DFT results

With hybrid DFT (HSE06), we obtain for CdInGaSe2Te2 (space group C2) (at 2 GPa) a calculated bandgap of 1.86 eV.
Calculations on AgCu2VSe4 (space group P-42m, No. 111) with r2SCANh yield a calculated bandgap of 1.52 eV.